Simulation summary

rev-vdW-DF2 gives the band of the C-C stretch of CH bonded to two C and Ru (mixed with the bend of CH bonded to two C and Ru; the highest in wavenumber of 4 such; 4 modes per cell) at the reacting site after the step RuCp2 → C10H9Ru* + H* (RuCp2 dissociates at a C-H bond of a ring) on Ru(0001) (clean) (simulation cell of 1.0 nm²) (remark: the product may have lower forms) a mean length of the stretching bonds of 1.434 Å.
HSE06 on r2SCAN geometries predicts that an O atom (bonded to 2 In and 1 Ga; 2.24 Å from the defect) at an O vacancy (charge +2; the missing O was bonded to 1 In and 2 Ga; nearest metals In at 2.2 Å, Ga at 2.4 Å, Ga at 2.8 Å, In at 2.9 Å and In at 3.4 Å) in indium gallium oxide (amorphous, 1 In per 1 Ga) (remark: such values missed their lab check; a learned potential made the glass; includes a lasting rearrangement of the glass) has a quadrupole coupling C_Q of ¹⁷O of 4.53 MHz.
BEEF-vdW on rev-vdW-DF2 geometries predicts that an ordered monolayer of the carboxylic acid C12H22O2 (R-COOH → RCOO* + ½ H2, R = undec-10-enyl) on bare Al(111) (remark: not checked against measurements; a thicker slab binds a little more weakly; a small difference, which magnifies errors) has a reaction energy per added molecule (on going from 3.63 to 4.15 per nm², negative if favourable) of -2.5 eV and a reaction energy per added molecule (on going from 4.15 to 4.84 per nm², negative if favourable) of -1.9 eV.
HSE predicts that the S–O complex (S_C–O_C) in cubic diamond (C) (lowest-energy configuration for each charge state) has a transition level above the valence band top at a hydrostatic volume change of -1.5% (+2/+1) of 1.351 eV, a transition level above the valence band top at a hydrostatic volume change of +1.5% (+2/+1) of 1.239 eV, a transition level above the valence band top at -2% biaxial strain in the (001) plane in the most favourable orientation (+2/+1) of 0.872 eV, a transition level above the valence band top at +2% biaxial strain in the (001) plane in the most favourable orientation (+2/+1) of 0.715 eV, a transition level above the valence band top at -1% strain under uniaxial stress along [110] in the most favourable orientation (+2/+1) of 1.206 eV and a transition level above the valence band top at +1% strain under uniaxial stress along [110] in the most favourable orientation (+2/+1) of 1.218 eV.
ωB97X-D3(BJ) predicts that the pre-reaction complex of the gas-phase oxidative addition NiCl₂ + CH₃OH → NiH(CH₃O)Cl₂ (in the S = 1 spin state) has an entropy at 298 K and 1 bar relative to the separated reactants of -125.2 J/(mol K), a total Hirshfeld charge on the first reactant's atoms of -0.23 e and a net spin population on the first reactant's atoms of 1.94.
r²SCAN gives Nb substituting for Ge (Nb_Ge) in rutile GeO₂ [P4₂/mnm, #136] (lowest-energy configuration for each charge state) (remark: not checked against measurements) a relaxation volume (charge 0) of 8.3 Å³.
RPBE//rev-vdW-DF2 gives the reaction RuCp2* → Ru(Cp)* + (Cp)* on Al-terminated RuAl(100) precovered with 5.0 C2H5 per nm² (1.61 nm² cell) (remark: a lower path may have been missed; DFT didn't follow the whole path; the reactant is unbound in this method, so this means little) an activation barrier from the adsorbed reactant of 4.51 eV.
PBEsol on HSE06 geometries gives Ti on Si's site next to interstitial N in 4H-SiC [P63mc] (4H polytype, charge 0, spin 1/2, on the quasi-cubic site of Si, about Cs symmetry, nucleus: Ti with 1 N at 1.92 Å and 4 C at 2.01 to 2.06 Å, part of the defect, 1.92 Å from the atom with the most spin) (remark: transition-metal guests' couplings missed their lab check) an isotropic ⁴⁷Ti hyperfine coupling a of 3.18 MHz and an axial ⁴⁷Ti hyperfine coupling b (A∥ = a + 2b) of 0.85 MHz.